At the PBE0 level, the Ba_Hf-Sn_Hf associate in baddeleyite-type HfO₂ (remark: the host may rearrange around Ba_Hf–Sn_Hf(0); the host may rearrange around Ba_Hf(0)) shows an association energy for Ba_Hf[0] + Sn_Hf[0] -> (Ba_Hf–Sn_Hf)[0] (energy released on pairing) of 0.63 eV.